Simulation summary

1. pristine Mo(110), reaction AlEt3 → AlEt2* + Et* (AlEt3 = triethylaluminium) at a full inhibitor layer of (dimethylamino)trimethylsilane (bound by SiMe3(NMe2) → SiC5H14N* + ½ H2; 2.0 per nm²), 1.54 nm² supercell: rev-vdW-DF2//r2SCAN+rVV10 (remark: not checked against measurements; the inhibitors move aside, over an unknown barrier) transition-state energy (relative to the separated reactants) -0.97 eV, activation barrier (from the adsorbed state) 0.16 eV, shift of the transition-state energy by the inhibitor (inhibited less uninhibited surface, each at its best site) 1.19 eV, reaction energy (from the separated reactants to the adsorbed products) -1.86 eV
2. pristine W(110), reaction Mo(cht)(CO)3 → C10H7MoO3* + H* (by C-H scission; Mo(cht)(CO)3 = tricarbonyl(cycloheptatriene)molybdenum) at a full inhibitor layer of acetic acid (bound by AcOH → C2H3O2* + ½ H2; 7.4 per nm²), less one molecule per cell,, 1.48 nm² supercell: optB88-vdW//r2SCAN+rVV10 (remark: not checked against measurements; a lower path may exist) transition-state energy (relative to the separated reactants) 2.63 eV, activation barrier (from the adsorbed state) 3.28 eV, shift of the transition-state energy by the inhibitor (inhibited less uninhibited surface, each at its best site) 7.35 eV
3. OH-terminated amorphous SiO₂ (4.1 OH nm⁻²), reaction Mo(CO)6 → Mo(CO)5* + CO at a full inhibitor layer of methanesulfonic acid (bound by MeSO3H + OH* → CH3SO3* + H2O; 3.4 per nm²), less one molecule per cell,, 1.45 nm² supercell: ωB97M-V//r2SCAN+rVV10 (remark: not checked against measurements; one patch of a glass that a learned potential made; the slab has a lower form) transition-state energy (relative to the separated reactants) 0.41 eV, activation barrier (from the adsorbed state) 1.32 eV, shift of the transition-state energy by the inhibitor (inhibited less uninhibited surface, each at its best site) 0.20 eV, reaction energy (from the separated reactants to the adsorbed products) 0.29 eV, reaction energy (from the separated reactants to the separated products) 0.55 eV
4. amorphous HfO2 with 6.7 OH per nm², reaction [C6H5N]H* + Ru(EtCp)2 → [C6H5N]Ru(EtCp)* + EtCpH (Ru(EtCp)2 = bis(ethylcyclopentadienyl)ruthenium) at a full inhibitor layer of aniline (bound by aniline + OH* → C6H6N* + H2O; 4.2 per nm²), less one molecule per cell,, 1.19 nm² cell: optB88-vdW//r2SCAN+rVV10 (remark: not checked against measurements; one patch of a glass that a learned potential made) transition-state energy (relative to the separated reactants) 1.70 eV, activation barrier (from the adsorbed state) 2.70 eV, reaction energy (from the separated reactants to the adsorbed products) 1.11 eV, reaction energy (from the separated reactants to the separated products) 1.54 eV